Simulation summary

Within rev-vdW-DF2, the reaction Ta(NH2)F3* → TaF3* + NH2* on N-terminated ε-TaN(10-11) is found to have a Ta-N distance in the transition state (breaking bond) of 3.28 Å, a magnitude of the transition state's imaginary frequency (rigid slab) of 134 cm-1, a net Bader charge on the adsorbate in the transition state of -0.53 e and a zero-point correction to the forward barrier of -0.06 eV.
Within rev-vdW-DF2, Ta((CH₃)₃CN)* → Ta* + (CH₃)₃CN* on the Si-terminated TaSi₂(10-12) surface is found to have a Ta-N distance in the transition state (breaking bond) of 2.92 Å, a magnitude of the transition state's imaginary frequency (rigid slab) of 51 cm-1, a net Bader charge on the adsorbate in the transition state of -0.55 e and a zero-point correction to the forward barrier of -0.01 eV.